Calculated properties

gas-phase elimination of an atomic fluorine anion from BFCl2⁻ to leave BCl2 by ωB97M-V//ωB97X-D3(BJ) (remark: not checked against measurements) → 0 K dissociation energy 3.92 eV
wurtzite-type GaN with strontium substituted on 4.17% and hafnium on 4.17% of the cation sites, fully relaxed Ga44Sr2Hf2N48 supercell, one special quasi-random structure by r2SCAN+rVV10 → mean Born effective charge of N, ⊥ c -2.68 e, mean c-axis Born effective charge of N -2.83 e
glassy InGaZnO4, In atom (bonded to 6 O; 3.93 Å from the defect) at an O vacancy (charge 0; the missing O was bonded to 1 In and 3 Zn; nearest metals In at 1.5 Å, Zn at 2.0 Å, Zn at 2.1 Å, Zn at 2.2 Å and Ga at 3.9 Å) by HSE06 on r2SCAN geometries (remark: such values missed their lab check, which had only other elements; a learned potential made the glass) → C_Q(¹¹⁵In) -120 MHz
NiAl(110) (clean surface), surface Al atom (bonded to 6 Ni and 2 Al, and to N of the adsorbate; 0.2 Å above the adsorbate-free surface's top heavy atom) beside intact adsorbed aniline, areal coverage of 1.08 per square nanometer by r2SCAN+rVV10 → Al-Ni bond length (min) 2.51 angstrom, length of the longest aluminum–nickel bond 2.67 angstrom, Al–Al bond length 2.88 angstrom, aluminum–nitrogen bond distance to the adsorbate 2.16 angstrom
W (Im-3m), I_i, lowest-energy site, I coordinated by 9 W, host W pushed off lattice sites, relative to I2 gas by r2SCAN (remark: not checked against measurements; the small cell strains the interstitial, raising its energy) → dissolution energy neglecting zero-point vibrations 14.73 eV, zero-point-corrected energy of solution ΔE_sol 14.77 eV
complex of hydrogen with a Si dangling bond (back-bonded to 2 Si + 1 O) in the near-interface region of Al2O3 on Si(001), 0.6 Å below the upper Al2O3/Si(001) interface (interface 1), in the Si by r2SCAN (remark: one site in one model; a lower structure may be missing; the same calculation in HSE06 missed its lab check) → binding energy E_b (> 0 if bound) with respect to the H interstitial 7.9 Å deep in Si, for E_F at the Si VBM 1.85 eV, H binding energy referenced to an interstitial site 7.9 Å inside the Si (Fermi level at the center of the Si bandgap, positive if favorable) 2.56 eV, binding energy relative to interstitial H at a depth of 7.9 Å in the Si (positive if bound) with the Fermi level at the Si conduction band minimum 2.44 eV
amorphous In-Zn oxide (In:Zn = 1:1), In atom (with a share of the trapped electrons; neighbours O at 2.18, 2.23, 2.25 and 2.60 Å; nearest metal In at 3.07 Å; 1.58 Å from the defect) at an O vacancy holding one H (charge -1; as H on metal; the missing O was bonded to 2 In and 1 Zn; nearest metals In at 1.6 Å, In at 1.8 Å, Zn at 2.3 Å, In at 3.2 Å and In at 3.3 Å) by LAK on r2SCAN geometries (remark: such values missed their lab check, which had only other elements; a learned potential made the glass; the structure isn't a minimum in HSE06; it may ionize in a larger cell; metals trap two of the electrons, and in HSE06 such forms are almost never as stable as charge +1) → C_Q(¹¹⁵In) -271 MHz, asymmetry parameter η of the electric field gradient tensor 0.54
an adlayer of Al(CH3) on Al-terminated γ-TiAl(110), 1.37 nm² cell by rev-vdW-DF2 (remark: at best metastable in rev-vdW-DF2) → work function Φ at 10.2 nm⁻² 4.38 eV, work function Φ at 11.0 nm⁻² 4.23 eV
O⁻ production by DEA to gas-phase TeO2Br with TeOBr as the neutral fragment by r2SCAN-D4//ωB97X-D3(BJ) (remark: not checked against measurements) → reaction threshold energy from thermochemistry at 0 K 1.17 eV
amorphous Ga2O3, Ga atom (bonded to 5 O; to 4 O without the defect; 3.58 Å from the defect) at interstitial H (charge -1; as H on metal; nearest metals Ga at 1.5 Å, Ga at 2.9 Å, Ga at 2.9 Å, Ga at 3.0 Å and Ga at 3.0 Å) by r2SCAN (remark: not checked against measurements; a learned potential made the glass; usually not the lowest form at this charge; includes a lasting rearrangement of the glass; without the cell's charged background, about 0.2 eV higher per unit of positive charge; with the core hole its sign may differ) → initial-state Ga 1s binding energy relative to the average for gallium in the defect-free film -0.01 eV, Ga 1s binding energy shift without final-state effects, relative to the same atom in the absence of the defect 0.05 eV
nitrided SiO2 layer on the basal faces of 4H-SiC, O atom (bonded to 2 Si at 1.61 to 1.62 Å with an angle of 144°; 4.7 Å from the defect's centre; 3.2 Å into the amorphous SiO2 from the interface at the Si face (0001) of 4H-SiC) at an O vacancy (charge 0; 5.4 Å into the amorphous SiO2 from the interface at the Si face (0001) of 4H-SiC) in a stack by HSE06 ΔSCF (remark: atoms' shifts narrowly missed their lab check; one small model of the interface) → ΔE_B(O 1s) relative to the same atom in the defect-free system -0.01 eV
amorphous multicomponent oxide with In, Ga and Zn cations in a mole ratio of 1:1:4, O atom (bonded to 3 In and 1 Zn; 3.06 Å from the defect) at an O vacancy (charge +2; the missing O was bonded to 2 In and 2 Zn; nearest metals Zn at 2.4 Å, In at 2.4 Å, In at 2.4 Å, Zn at 2.9 Å and Zn at 3.4 Å) by LAK on r2SCAN geometries (remark: such values missed their lab check; a learned potential made the glass) → ¹⁷O quadrupole coupling C_Q (eQV_zz/h) -2.87 MHz